DFT results

Q: What does r2SCAN+rVV10 give for a Ge dangling bond (backed by three Ge) near the interface of GeO2 on Ge(110) (0.8 Å into the Ge from interface 2, total charge 0, reaction: Ge• + H2 → Ge-H + H) (remark: one path at one site in one model; the released atom ends up bonded, not free; not checked against measurements)?
A: The IS energy referenced to the separated reactants, neutral dangling bond and gas-phase H2 is 0.21 eV, the transition-state energy relative to the isolated neutral dangling bond and gas-phase H2 is 1.47 eV and the energy of the final state with respect to the neutral dangling bond plus free H2 is 0.61 eV.